Computed values

## Cu1 Te1 [F-43m]
r2SCAN+rVV10 results
net magnetization: 0.00 μB/atom

## Ir1 K1 Se2 [R-3m]
r2SCAN results
net magnetization: 0.00 μB/atom

## Li1 N2 Sr1 [Amm2]
r2SCAN results
remark: the magnetic order is undecided
net magnetization: 0.00 μB/atom

## YSc2Se3Cl3 [Pmmn]
r2SCAN+rVV10 results
net magnetization: 0.00 μB/atom

## Ba2 Ce1 O5 Rb2 [C2]
r2SCAN results
net magnetization: 0.00 μB/atom

## As2 Cs1 Pd1 Tl1 [Cmcm]
r2SCAN+rVV10 results
net magnetization: 0.00 μB/atom

## H3 V2 Zr1 [R-3m]
r2SCAN results
net magnetization: 0.00 μB/atom

## Ne1 Te2 [Pmmm]
optB86b-vdW results
net magnetization: 0.00 μB/atom

## I2 S1 Sn2 [R-3m]
rev-vdW-DF2 results
net magnetization: 0.00 μB/atom

## Ba1 F2 Ge2 Te2 [R3m]
r2SCAN+rVV10 results
net magnetization: 0.00 μB/atom

## La1 N2 Ni2 [I-4m2]
r2SCAN results
remark: the magnetic order is undecided
net magnetization: 0.00 μB/atom

## stannite Cu2HgSnSe4 [I-42m]
HSE06 results
net magnetization: 0.00 μB/atom

## BaPoO3 [Pnma]
r2SCAN+rVV10 results
net magnetization: 0.00 μB/atom

## Br1 N1 Zr1 [I-4m2]
r2SCAN+rVV10 results
net magnetization: 0.00 μB/atom

## Hf1 Ru1 Sb1 Tc1 [P4/nmm]
r2SCAN+rVV10 results
net magnetization: 0.00 μB/atom

## B2 Co1 O6 Sc1 [R-3]
r2SCAN+rVV10 results
net magnetization: 0.00 μB/atom

## AcAlSi [I41md]
r2SCAN results
net magnetization: 0.00 μB/atom

## Na2ZnSiS4 [I-4]
r2SCAN results
net magnetization: 0.00 μB/atom

## Ag1 Se2 Sm1 [P3m1]
r2SCAN+rVV10 results
remark: 4f moments left out
net magnetization: 0.00 μB/atom

## Au1 Ge1 Sc1 [P-6m2]
BEEF-vdW results
net magnetization: 0.00 μB/atom

## Li1 Sn3 Sr2 [Cmcm]
r2SCAN+rVV10 results
net magnetization: 0.00 μB/atom

## CaIn2Sn2 [Cmmm]
PBE results
net magnetization: 0.00 μB/atom

## Y2MgZn2 [Cmmm]
PBE results
net magnetization: 0.00 μB/atom

## Be1 Ge1 Sr1 [P6_3/mmc]
r2SCAN results
net magnetization: 0.00 μB/atom